VPbRbBr6 (C2, monoclinic) was studied in r2SCAN+U+rVV10, where its TCW equals 7.9 K. Within r2SCAN+rVV10, Cs2Li2PaTe4 (C2/m) is found to have a bulk elastic modulus of 25 GPa.